Simulation summary

Crystal  Symmetry  Case  Theory  Result
PbGe3  P-6m2  -  GGA-PBE  near-Fermi-level density of states (DOS, window half-width ≈ 0.2 eV) 0.161 states/eV per atom; Hill shear modulus 24.60 GPa; Hill Young's modulus E_H 62.42 GPa; elastic modulus C11 79.54 GPa; elastic modulus C12 32.17 GPa; elastic modulus C13 22.39 GPa
SnInNi  P3m1  -  GGA-PBEsol  near-Fermi-level density of states (DOS, window half-width ≈ 0.2 eV) 0.437 states/eV per atom; average band velocity magnitude at E_F 7.067 10⁵ m/s
Ni4Pt2FeCo  Pmmm  under biaxial strain of -0.8% in the (001) plane  LDA  near-Fermi-level density of states (DOS, window half-width ≈ 0.2 eV) 1.362 states/eV per atom; spin polarization P close to the Fermi level -57.79 %; maximum site-projected spin moment 2.698 μB; strain energy per atom 1.622 meV per atom; average in-plane stress (σ_xx + σ_yy)/2 (tensile > 0) -2.546 GPa
Ni2Co2As3P  Pmm2  at 10 GPa  GGA-PBE  near-Fermi-level density of states (DOS, window half-width ≈ 0.2 eV) 0.575 states/eV per atom
TiSnSe3Te  P3m1  -  PBE+D3(BJ)  near-Fermi-level density of states (DOS, window half-width ≈ 0.2 eV) 0.194 states/eV per atom
titanium(III) oxide  R3m  -  GGA-PBEsol  near-Fermi-level density of states (DOS, window half-width ≈ 0.2 eV) 0.614 states/eV per atom; spin polarization P close to the Fermi level 15.17 %; maximum site-projected spin moment 0.448 μB
Li2PtGa  F-43m  +1.5% biaxial strain in the (110) plane  optB88-vdW  near-Fermi-level density of states (DOS, window half-width ≈ 0.2 eV) 0.343 states/eV per atom; average band velocity magnitude at E_F 8.488 10⁵ m/s
antimony telluride  Immm  -  PBE+D3(BJ)  near-Fermi-level density of states (DOS, window half-width ≈ 0.2 eV) 0.628 states/eV per atom; ΔE relative to Pnma 67.43 meV per atom
CaVO3  Pm-3m  on the lattice of CaSnO3  GGA-PBE  near-Fermi-level density of states (DOS, window half-width ≈ 0.2 eV) 0.406 states/eV per atom; spin polarization P close to the Fermi level 83.77 %; maximum site-projected spin moment 1.006 μB
In2CTe  R3m  +2% biaxial strain in the (0001) plane  PBEsol+D3(BJ)  near-Fermi-level density of states (DOS, window half-width ≈ 0.2 eV) 0.017 states/eV per atom
CdAg  Pm-3m  -  GGA-PBEsol  near-Fermi-level density of states (DOS, window half-width ≈ 0.2 eV) 0.246 states/eV per atom; average band velocity magnitude at E_F 15.63 10⁵ m/s; Hill shear modulus 19.91 GPa; Hill Young's modulus E_H 55.93 GPa; elastic modulus C11 99.96 GPa; elastic modulus C12 96.43 GPa
titanium nitride  Fm-3m  at the lattice parameters of InN  GGA-PBEsol  near-Fermi-level density of states (DOS, window half-width ≈ 0.2 eV) 0.635 states/eV per atom; average band velocity magnitude at E_F 5.151 10⁵ m/s; elastic modulus C12 43.06 GPa; elastic modulus C44 116.5 GPa